Simulation summary

Q: What does HSE06 hybrid DFT give for wolframite-type NiMoO₄ ((010)-plane biaxial strain: +2%) (remark: not the ground state)?
A: The a-axis lattice constant is 4.696 Å, the lattice parameter b is 5.585 Å, the c is 4.946 Å, the crystal density is 5.598 g/cm³, the nearest-neighbor distance averaged over all atoms is 1.856 Å and the shortest Ni–X distance (X in the first shell) is 2.057 Å.

Q: What does r2SCAN meta-GGA give for Mg₃RhGa₂ in Immm (-1% axial strain in the [100] direction)?
A: The a-axis lattice constant is 3.235 Å, the lattice parameter b is 4.380 Å, the c is 15.11 Å, the crystal density is 4.891 g/cm³, the nearest-neighbor distance averaged over all atoms is 2.646 Å and the shortest Rh–X distance (X in the first shell) is 2.523 Å.

Q: What does r2SCAN meta-GGA give for AlB₄N₅ in Imm2 (at a pressure of 6 GPa)?
A: The a-axis lattice constant is 2.641 Å, the lattice parameter b is 13.33 Å, the c is 3.748 Å, the crystal density is 3.530 g/cm³, the nearest-neighbor distance averaged over all atoms is 1.584 Å and the shortest Al–X distance (X in the first shell) is 1.775 Å.

Task: estimate the r2SCAN meta-GGA result for CuCdGaS₃ in Cm ((001)-plane biaxial strain: -3%).
Answer: a-axis lattice constant 12.47 Å, lattice parameter b 3.733 Å, c 5.724 Å, crystal density 4.710 g/cm³, nearest-neighbor distance averaged over all atoms 2.299 Å and shortest Ga–X distance (X in the first shell) 2.243 Å